Computed values

We ran r²SCAN+rVV10 on Zn/1T-SnS2 monolayer with one upper-face S monovacancy (one Zn atom, no substrate) (adatom binding site reached from the lower side) (remark: the spin state depends on the k-mesh) and found that its Hirshfeld moment of Zn is 0.00 μB and its net spin moment is 0 μB.